Calculated properties

Crystal; System; Method; Remark; Mean tilt angle θ of the tails relative to the surface normal [degrees]
adsorbate-free monoclinic ZrO₂(1̄11) surface; ordered monolayer of the carboxylic acid C13H23F3O2 (R-COOH → RCOO* + H*, R = 12,12,12-trifluorododecyl, H* on a surface anion), 4.51 molecules per nm², 2 per cell; rev-vdW-DF2; "this kind of calculation missed its lab check; such tilts were far too large"; 40.5
bare NiAl(110) surface; ordered monolayer of the carboxylic acid C9H18O2 (R-COOH → RCOO* + ½ H2, R = octyl), 3.46 molecules per nm², 2 per cell; rev-vdW-DF2; "this kind of calculation missed its lab check; such tilts were far too large"; 52.5
clean Cu(110); ordered monolayer of the phosphonic acid C12H27O3P (R-PO(OH)2 → RPO3H* + ½ H2, R = dodecyl), 3.19 molecules per nm², 2 per cell; rev-vdW-DF2; "this kind of calculation missed its lab check; such tilts were far too large"; 53.5
hydroxylated α-Al2O3(0001), with 15.3 bridging OH per nm²; ordered monolayer of the silanetriol C11H27NO3Si (O-H* + R-Si(OH)3 → O-Si(OH)2R* + H2O, R = 11-aminoundecyl), 3.41 molecules per nm², 2 per cell; rev-vdW-DF2; "this kind of calculation missed its lab check; such tilts were far too large; the silanes aren't cross-linked"; 49
clean Rh(111); ordered monolayer of the thiol C11H24OS (R-SH → RS* + ½ H2, R = 11-hydroxyundecyl), 4.6 molecules per nm², 2 per cell; rev-vdW-DF2; "this kind of calculation missed its lab check; such tilts were far too large"; 38.5
clean Pd(111); ordered monolayer of the carboxylic acid C9H18O2 (R-COOH → RCOO* + ½ H2, R = octyl), 4.36 molecules per nm², 2 per cell; rev-vdW-DF2; "this kind of calculation missed its lab check; r2SCAN+rVV10's magnetism here may be an artefact; such tilts were far too large"; 40.5
bare Ta(110); ordered monolayer of the phosphonic acid C6H6F9O3P (R-PO(OH)2 → RPO3H* + ½ H2, R = 1H,1H,2H,2H-perfluorohexyl), 3.72 molecules per nm², 2 per cell; rev-vdW-DF2; "this kind of calculation missed its lab check; such tilts were far too large"; 28.5
(111)-oriented silicon passivated with one hydrogen atom on each topmost atom; ordered monolayer of the alkene C8H7F9 (Si-H* + R-CH=CH2 → Si-CH2CH2R*, R = 1H,1H,2H,2H-perfluorohexyl), 3.13 molecules per nm², 2 per cell; rev-vdW-DF2; "this kind of calculation missed its lab check; such tilts were far too large"; 46.5